{"compound": "Al₃CuIrMo₃", "space_group": "#156", "method": "PBEsol", "N(E) within ~0.4 eV of E_F [states/eV per atom]": 0.623}